Computed values

amorphous TiO2 with 4.1 OH/nm², reaction O-H* + Ru(EtCp)(dmpd) → O-Ru(EtCp)* + Hdmpd (Ru(EtCp)(dmpd) = (2,4-dimethylpentadienyl)(ethylcyclopentadienyl)ruthenium), A = 1.46 nm² per cell / optB88-vdW//r²SCAN+rVV10 (remark: r2SCAN+rVV10 missed its lab check on barriers; a lower path may exist; one patch of a glass that a learned potential made) / activation energy E_a referenced to the adsorbed state 0.75 eV / E_TS relative to the separated reactants -0.92 eV
polar Pca2₁ ZrO2 containing Gd on 6.25% of cation sites together with compensating O-site vacancies on 1.56% of O sites, one Zr30Gd2O63 quasi-random supercell as a single-domain (111) film, equibiaxial strain of +1%, Voigt axes set with 1 on the long axis and 3 on the polarization vector counted from the fluorite structure / PBEsol (remark: not checked against measurements) / elastic modulus C11 319 GPa / elastic modulus C22 359 GPa / elastic modulus C33 363 GPa / elastic modulus C23 124 GPa / elastic modulus C13 102 GPa / elastic modulus C12 129 GPa
initially unmodified, bare monoclinic ZrO2(-111) in which 6.8 O per square nanometre have each given way to 2 F, removal of one surface atom as ZrF4(g), surface area of 1.33 nm² per cell / r²SCAN+rVV10 (remark: not checked against measurements; an upper bound) / lowest removal energy found among the sites, with any ligands supplied by the surface 4.00 eV
Ce-doped polar orthorhombic ZrO2 (Pca2₁) with Ce on 18.8% of cation sites, cell relaxed to zero stress, single Zr26Ce6O64 SQS, lowest-energy polarization inversion path found with no imposed uniformity, 32 f.u. / LDA (remark: not checked against measurements) / ferroelectric switching energy barrier 1.6 meV per formula unit